Calculated properties

GGA-PBEsol run on Ti5O (titanium oxide) in No. 15 finished: density of states within about 0.4 eV of the Fermi level = 0.863 states/eV per atom
HSE06 hybrid DFT run on intermetallic PtAg5 in No. 123, neutral missing Ag atom (v_Ag) (site 2 of 3), 24 atoms per supercell finished: density of states within about 0.4 eV of the Fermi level = 0.278 states/eV per atom
HSE06 hybrid DFT run on WAlO4 (tungsten aluminum oxide) in No. 65, Ta incorporated on the W sublattice (Ta_W), 1 in every 4 substituted (remark: doubtful: the cell's symmetry or starting geometry may have kept it from a lower structure) finished: density of states within about 0.4 eV of the Fermi level = 0.111 states/eV per atom
mBEEF run on Ge3SiSn3 in No. 8 finished: density of states within about 0.4 eV of the Fermi level = 0.043 states/eV per atom